Computed values

| Formula | Space group | Case | Theory | Remark | Result |
|---|---|---|---|---|---|
| AlN | - | nitrogen interstitial, net magnetization 0 μB (q = +3), 1 μB (q = +2) | DD-r2SCAN + one-dimensional multiphonon theory with HSE06 coupling | the carrier changes its orbital on the way; the repulsion is overstated; such values missed their lab check badly, and real capture can be far faster | direct non-radiative multiphonon capture cross-section for holes at 300 K, defect initially in charge state +2 1.8e-24 cm² |
| HfO2 | Pca21, No. 29 | indium incorporated on the hafnium sublattice, net magnetization 1 μB (q = 0), 0 μB (q = -1) | DD-r2SCAN + one-dimensional multiphonon theory with HSE06 coupling | the same atoms are lower as another defect; from an extrapolated curve; near or past the s-wave limit, so it only shows fast capture; such values missed their lab check badly, and real capture can be far faster | direct non-radiative multiphonon capture cross-section for holes at 300 K, defect initially in charge state -1 3.8e-13 cm² |
| diamond cubic Si | Fd-3m | Pt on Si's site next to interstitial C, net spin 0 μB at charge 0 and 1 μB at charge -1, in a metastable form at charge -1 | DD-r2SCAN + one-dimensional multiphonon theory with HSE06 coupling | the same atoms are lower as another defect; the spin is unsure; from an extrapolated curve; other routes probably dominate; such values missed their lab check badly, and real capture can be far faster | direct nonradiative multiphonon electron capture cross section at T = 300 K, initial charge state 0 1.8e-20 cm² |
| monoclinic ZrO2 | P21/c, No. 14 | carbon at an interstitial site, net spin moment: 0 μB for charge +4, 1 μB for charge +3, metastable defect configuration for charge +4 | r2SCAN + one-dimensional multiphonon theory with HSE06 coupling | one charge is never the lowest (negative U); the host also self-traps holes; the repulsion is overstated; depends on where the coupling is taken; such values missed their lab check badly, and real capture can be far faster | direct non-radiative multiphonon capture cross-section for holes at 300 K, defect initially in charge state +3 1.1e-20 cm² |
| rutile (TiO2) | - | hydrogen at an interstitial site, net magnetization 0 μB (q = +1), 1 μB (q = 0) | DD-r2SCAN + one-dimensional multiphonon theory with HSE06 coupling | depends on the cell's size; from an extrapolated curve; other routes probably dominate; such values missed their lab check badly, and real capture can be far faster | direct nonradiative multiphonon electron capture cross section at T = 300 K, initial charge state +1 8.1e-17 cm² |
| InGaZnO4 | P2/m, No. 10 | nitrogen–tin complex (N(O)–Sn(Ga)), cation-ordered structure, O site coordinated by 2 Ga + 2 Zn (mean distance 2.03 Å), total magnetic moment 1 μB for q = +3 and 0 μB for q = +2 | HSE06 + one-dimensional multiphonon theory | one charge is never the lowest (negative U); the pair isn't bound at some charges; other routes probably dominate; such values missed their lab check badly, and real capture can be far faster | direct nonradiative multiphonon electron capture cross section at T = 300 K, initial charge state +3 3e-16 cm²; direct nonradiative multiphonon electron capture cross section at T = 150 K, initial charge state +3 1e-16 cm²; direct nonradiative multiphonon electron capture cross section at T = 450 K, initial charge state +3 6.8e-16 cm²; nonradiative electron capture coefficient at 300 K, direct multiphonon emission, for a center initially in charge state +3 7e-09 cm³/s; thermal activation energy of σn near 300 K, electron capture at q = +3 0.05 eV |
| β-Si3N4 | - | carbon–vacancy complex (C(Si)–V(N)), 3-fold Si-coordinated N site, mean distance 1.73 Å, total magnetic moment 1 μB for q = +2 and 0 μB for q = +1 | DD-r2SCAN + one-dimensional multiphonon theory with HSE06 coupling | one charge is never the lowest (negative U); such values missed their lab check badly, and real capture can be far faster | direct non-radiative multiphonon capture cross-section for holes at 300 K, defect initially in charge state +1 3.8e-20 cm² |
| alpha-Al2O3 | R-3c, No. 167 | bismuth incorporated on the aluminum sublattice, net magnetization 0 μB (q = +2), 1 μB (q = +1) | HISS + one-dimensional multiphonon theory with HSE06 coupling | depends on where the coupling is taken; such values missed their lab check badly, and real capture can be far faster | direct non-radiative multiphonon capture cross-section for holes at 300 K, defect initially in charge state +1 1.3e-22 cm² |
| α-quartz SiO2 | P3221, No. 154 | germanium–tin complex (Ge(Si)–Sn(Si)), net magnetization 0 μB (q = 0), 1 μB (q = -1) | r2SCAN + one-dimensional multiphonon theory with HSE06 coupling | the same atoms are lower as another defect; one vibration describes it poorly; near or past the s-wave limit, so it only shows fast capture; such values missed their lab check badly, and real capture can be far faster | direct nonradiative multiphonon electron capture cross section at T = 300 K, initial charge state 0 4.4e-13 cm² |
| HfZrO4 | Pc, No. 7 | oxygen interstitial, net magnetization 1 μB (q = -1), 0 μB (q = -2) | HSE06 + one-dimensional multiphonon theory | one charge is never the lowest (negative U); the host also self-traps holes; from an extrapolated curve; near or past the s-wave limit, so it only shows fast capture; depends on where the coupling is taken; such values missed their lab check badly, and real capture can be far faster | direct non-radiative multiphonon capture cross-section for holes at 300 K, defect initially in charge state -2 7.3e-14 cm²; direct non-radiative multiphonon capture cross-section for holes at 150 K, defect initially in charge state -2 1.3e-13 cm²; direct non-radiative multiphonon capture cross-section for holes at 450 K, defect initially in charge state -2 5.1e-14 cm²; direct multiphonon rate coefficient for hole capture at T = 300 K into the defect with initial charge q = -2 5.4e-07 cm³/s; apparent activation energy Eσ for hole capture at charge -2, from the cross-section near 300 K -0.02 eV |
| 4H-SiC | P63mc | Ru on Si's site, on the hexagonal site of Si, net spin 1 μB at charge +1 and 0 μB at charge 0 | HSE06 + one-dimensional multiphonon theory | such values missed their lab check badly, and real capture can be far faster | direct non-radiative multiphonon capture cross-section for holes at 300 K, defect initially in charge state 0 6.8e-19 cm²; direct non-radiative multiphonon capture cross-section for holes at 150 K, defect initially in charge state 0 8.5e-19 cm²; direct non-radiative multiphonon capture cross-section for holes at 450 K, defect initially in charge state 0 7.2e-19 cm²; direct multiphonon rate coefficient for hole capture at T = 300 K into the defect with initial charge q = 0 6.3e-12 cm³/s; apparent activation energy Eσ for hole capture at charge 0, from the cross-section near 300 K 0.00 eV |
| GaN | - | sulfur–tin complex (S(N)–Sn(Ga)), net spin moment: 0 μB for charge +2, 1 μB for charge +1, metastable defect configuration for charge +2 | HSE06 + one-dimensional multiphonon theory | the pair isn't bound at some charges; from an extrapolated curve; near or past the s-wave limit, so it only shows fast capture; such values missed their lab check badly, and real capture can be far faster | direct nonradiative multiphonon electron capture cross section at T = 300 K, initial charge state +2 3.7e-13 cm²; direct nonradiative multiphonon electron capture cross section at T = 150 K, initial charge state +2 1.8e-13 cm²; direct nonradiative multiphonon electron capture cross section at T = 450 K, initial charge state +2 4.5e-13 cm²; nonradiative electron capture coefficient at 300 K, direct multiphonon emission, for a center initially in charge state +2 9.6e-06 cm³/s; thermal activation energy of σn near 300 K, electron capture at q = +2 0.02 eV |